[r²SCAN] orthorhombic Y₂NiPtGa₄ [Amm2]: Fermi-level density of states g(EF) in the presence of SOC = 0.36 per eV per atom
[r²SCAN] ZrCuSn2 [P4/nmm]: Fermi-level density of states g(EF) in the presence of SOC = 0.49 per eV per atom
[r²SCAN] orthorhombic HfRu₆Ga₅ [Cmmm]: Fermi-level density of states g(EF) in the presence of SOC = 0.77 per eV per atom
[r²SCAN] tetragonal TaMn₃Pt₁₂ [P4/mmm]: Fermi-level density of states g(EF) in the presence of SOC = 0.64 per eV per atom, cohesive energy including spin-orbit coupling = 5.51 eV per atom